DFT results

According to r2SCAN+rVV10, the reaction H2 → H* + H* on bare Cu(110) surface (1.08 nm² cell) has a Bader charge of the reacting Cu atom at the transition state of 0.12 e.
At the r²SCAN level, a vacant Ge site in rutile GeO2 (charge -4, atom: Ge with 6 O at 1.76 to 2.00 Å, 2.7 Å from the defect) shows a Bader charge of Ge (ground state) of 2.58 e and a change in the Bader charge of Ge (from the perfect crystal) of 0.00 e.
At the r2SCAN+rVV10 level, a 3-atom Co cluster on the bare, p(2×2)-reconstructed Ge(100) surface with buckled dimers (lowest form found, including any reaction with the surface) (remark: may include a change of the surface itself; an atom lies within the surface; it reacts with the surface, and a lower structure may well be missing) shows a shortest Co-Co distance within the cluster of 2.56 Å, a shortest distance to a surface Ge atom of 2.17 Å, a net Bader charge on the cluster of -0.44 e, a net Hirshfeld spin moment on the cluster of 1.0 μB and an adhesion energy against the free cluster frozen in this shape (positive if bound) of 8.65 eV.
According to LC-ωPBE-D3(BJ)/SMD//B3LYP-D4, the aqueous cleavage of the Si-Cl bond of Si(OSiH3)2(OH)-Cl (a cluster model of SiO2 with leftover Cl) by water (3 further explicit waters, in pure water, associative path) (remark: this method missed its lab check) has a Gibbs energy barrier at 25 °C (largest rise from the reactants or any minimum reached first) of 47.6 kJ/mol and a log10 of the Eyring rate per bond in s⁻¹ (25 °C, in pure water) of 4.4.
At the ωB97M-V//ωB97X-D3(BJ) level, the splitting of the free NS⁺ molecular ion into a singly charged nitrogen cation and a neutral sulfur atom (remark: not checked against measurements) shows a dissociation energy at 0 K of 10.53 eV.
At the LDA + Landauer transport level, the Σ3 (111) twin boundary in B20 CoSi (remark: the same calculation in r2SCAN missed its lab check on pure metals' clean boundaries; sensitive to the cell, as the crystal has few channels; may not be converged; its magnetic state is unsure) shows a specific resistance of one spin channel alone (spin up) of 42.3 fΩ m² and a specific resistance of one spin channel alone (spin down) of 50.5 fΩ m².
According to r2SCAN+rVV10, one CO2 molecule in amorphous SiBCN with 8 at.% H (Si28B24N54C8H10 model) (remark: not checked against measurements; the glass is a bond-switching model; for the intact gas, which may also react with the glass) has a solution energy at the lowest site (from the free gas, negative if bound, median over 5 cells) of -0.56 eV and a solution energy at the lowest site with zero-point energy (from the free gas, negative if bound, median over 5 cells) of -0.55 eV.
According to rev-vdW-DF2//r2SCAN+rVV10, the etch step *WF + *F → WF2(g) (the W is an adatom, and takes F from the terrace) on W(110) + 3.5 F nm⁻² (terrace) (1.13 nm² cell) (remark: not checked against measurements) has a reaction energy (to the adsorbed products, before desorption) of -0.21 eV and a reaction energy (to the adsorbed product in its lowest form found) of -0.32 eV.